DFT results

crystal & functional & remark & activation energy for migration [eV] \\
\hline
O hopping along O-Si⁴⁺-O in large amorphous SiO2, model E (around 130: Si-O-Si 131° and 149°) at -2.2% strain & HSE06 (VASP, on a learned potential's structure) & - & 3.13 \\
P hopping along O-Si⁴⁺-O in amorphous SiO2, model A (around 79: Si-O-Si 137° and 138°) & HSE06 (VASP, on relaxed structures, test path: True) & - & 1.47 \\
site-to-site hopping of carbon along the Si⁰–Si²⁺–O linkage at the SiO$_2$/Si(001) boundary (model A, entry 20, Si–Si bond of 2.36 Å, Si–O–Si bond angle of 139°) & hybrid DFT (HSE06) & - & 1.51 \\
B hopping along Si²⁺-O-Ge(for Si⁴⁺) at a Si(001)/SiO2 interface, model B (across 21: Si-O-Si 150°) at -1.2% strain & HSE06 (VASP, on relaxed structures, hybrid on mesh: True) & - & 0 \\
Ge migration along the O–C–O path (C replacing Si⁴⁺) at the Si(110)/SiO$_2$ interface under +4.0% strain (model A, around site 12, Si–O–Si angles of 131° and 129°) & r2SCAN (VASP, relaxed, arrangements: 3, test path: True) & - & 2.27 \\
lithium hopping along the O-Si⁴⁺-O unit at site 30, with Si-O-Si bond angles of 161° and 154°, in model A of the SiO$_2$/Si(001) interface (net charge +1) & HSE06 (CP2K, on relaxed structures) & - & 0.9 \\
O hopping along Sn(for Si¹⁺)-Se(for O)-Ge(for Si⁴⁺) at a Si(111)/SiO2 interface, model C (across 20: Si-O-Si 135°) & hybrid DFT (HSE06) & the structure didn't stay intact & 0.8 \\
Si hopping along O-Si⁴⁺-O at a Si(001)/SiO2 interface, model A (around 17: Si-O-Si 142° and 165°) & HSE06 (VASP, on a learned potential's structure, mesh: 2) & - & 0.31 \\
O hopping along NH(for O)-Ge(for Si⁴⁺)-CH2(for O) in amorphous SiO2, model B (around 1: Si-O-Si 117° and 130°) at -2.1% strain & HSE06 (CP2K, on relaxed structures, auxiliary basis: admm-tz2p) & - & 2.81 \\
O hopping along O-V(for Si⁴⁺)-CH2(for O) in amorphous SiO2 with an oxygen vacancy (around 58: Si-O-Si 127° and 158°) & HSE06 (VASP, on a learned potential's structure) & - & 0.3 \\
Si(110)/SiO$_2$ interface model E with B hopping along Si³⁺-O-Si³⁺ (site 21, θ(Si-O-Si) = 139°, net charge +1) & HSE06 (CP2K, on relaxed structures, cutoff ry: 1600, mesh: 1, test path: True) & - & 1.57 \\
Se hopping along Si⁰-Si²⁺-O at a Si(110)/SiO2 interface, model C (entry 10: Si-Si 2.40 Å, Si-O-Si 135°) & HSE06 (CP2K, on relaxed structures, arrangements: 3, test path: True) & - & 1.71 \\